Computed values

| formula | space group | case | functional | remark | result | measured |
|---|---|---|---|---|---|---|
| tetragonal In₄SnTe₅ | #139 | (001) surface, 15.5 Å film | r2SCAN+SOC | doubtful: it includes the strain energy of another functional's geometry | surface energy 0.22 J m-2 | - |
| ZnGeO3 | Pnma | Ru substituting for Ge, 1 in 8 | GAM | - | total spin moment m_s of the cell 1.999 Bohr magnetons; largest atomic spin magnetic moment 1.468 Bohr magnetons | - |
| rhombohedral In₃Se | #166 | I atom occupying a Se lattice site, 1 in 7 | DFT-LDA | - | electronic density of states near the Fermi level (within about 0.4 eV) 0.412 states/eV per atom | - |
| tetragonal Y₅Ir₄Ni | #123 | (110) surface, 9.4 Å film | HISS | doubtful: it includes the strain energy of another functional's geometry | surface energy 1.55 J m-2 | - |
| hexagonal Hf₆PdIn₂ | #189 | neutral In-on-Hf antisite defect (13-fold site), 27-atom cell | vdW-DF3-opt2 | - | electronic density of states near the Fermi level (within about 0.4 eV) 0.859 states/eV per atom | - |
| cubic Hf₆Zr₂N | #225 | Pb atom occupying a Hf lattice site, 1 in 24 | PET-OMat-S (machine-learned potential) | - | substitutional energy 0.57 eV | - |
| SnS | P212121 | (001) surface, 8.3 Å film | GGA-PBEsol | doubtful: the cells may differ in a second way, such as a distortion that only some of them made, so their differences needn't come from the stated change | ionisation energy 4.99 eV | SnS (Pnma): ionisation energy = 4.71 eV (single crystal, 300 K, XPS) |
| monoclinic CdSnZnO₃ | #11 | (010) surface, 4.4 Å film | TM | - | ionisation energy 5.44 eV | - |